## AlN (P6₃mc), ordered Ca-for-Al substitution (1 per 8 Al sites), wurtzite structure, neutral Al7CaN8 cell of symmetry Cm, in tension along [0001], other stresses relaxed
r2SCAN meta-GGA results
remark: the cell distorts with no load, and only one orientation of that was followed
volumetric strain at a tensile strain of 1%: 0.6 %
volumetric strain at a tensile strain of 2.5%: 1.5 %
volumetric strain at a tensile strain of 5%: 3.0 %
volumetric strain at a tensile strain of 7.5%: 4.7 %
volumetric strain at a tensile strain of 10%: 6.5 %
volumetric strain at a tensile strain of 11.7%: 7.9 %